Computed values

Within r2SCAN+rVV10, PdGaF7 (P-1, #2) is found to have a theoretical density of 4.91 g/cm3, an energy above the convex hull of competing phases of 66 meV atom⁻¹ and an atomization energy per atom of 3.53 eV per atom. CuP15 (P-1, #2) (NSP calculation) was studied in r2SCAN, where its theoretical density equals 2.49 g/cm3 and its atomization energy per atom equals 3.47 eV per atom. hexagonal Fe3Sn was studied in r2SCAN, where its theoretical density equals 8.39 g/cm3, its energy above the convex hull of competing phases equals 68 meV atom⁻¹, its atomization energy per atom equals 4.23 eV per atom and its DOS(EF) equals 0.55 per eV per atom. Sr2Th3CSb3 (P63/mcm, #193) was studied in r2SCAN, where its theoretical density equals 8.15 g/cm3, its energy above the convex hull of competing phases equals 65 meV atom⁻¹, its atomization energy per atom equals 5.01 eV per atom and its DOS(EF) equals 0.78 per eV per atom. Within r2SCANh, Sr16Bi7PdPtSc7O48 (P1, #1) is found to have a theoretical density of 6.54 g/cm3. HgZn3Te4 (P-43m, #215) was studied in r2SCAN+rVV10, where its theoretical density equals 6.35 g/cm3, its energy above the convex hull of competing phases equals 10 meV atom⁻¹ and its atomization energy per atom equals 2.41 eV per atom. Within r2SCAN, CuAlGeSiP4 (I-4) is found to have a theoretical density of 3.46 g/cm3, an energy above the convex hull of competing phases of 22 meV atom⁻¹ and an atomization energy per atom of 4.02 eV per atom. Tl2WO4 (P-1) was studied in r2SCAN+rVV10, where its theoretical density equals 9.34 g/cm3, its energy above the convex hull of competing phases equals -20 meV atom⁻¹ and its atomization energy per atom equals 5.25 eV per atom. Experimentally, Tl2WO4 (hexagonal) has a density of 7.854 g/cm³. CsSc4FeIrTe2 (P4/mmm, #123) (NSP calculation) was studied in r2SCAN, where its theoretical density equals 5.69 g/cm3, its atomization energy per atom equals 4.61 eV per atom and its DOS(EF) equals 0.328 per eV per atom. Within r2SCAN, Sc15Hf7Al13C28 (R3, #146) is found to have a theoretical density of 5.59 g/cm3, an energy above the convex hull of competing phases of 38 meV atom⁻¹, an atomization energy per atom of 6.46 eV per atom and a DOS(EF) of 0.11 per eV per atom. IrZn (P-6m2, #187) was studied in r2SCAN, where its theoretical density equals 15.45 g/cm3, its energy above the convex hull of competing phases equals 20 meV atom⁻¹, its atomization energy per atom equals 4.49 eV per atom and its DOS(EF) equals 0.37 per eV per atom. CdSc4Hf(AsO4)6 (C2, #5) was studied in r2SCAN, where its theoretical density equals 5.70 g/cm3, its energy above the convex hull of competing phases equals 21 meV atom⁻¹ and its atomization energy per atom equals 5.32 eV per atom.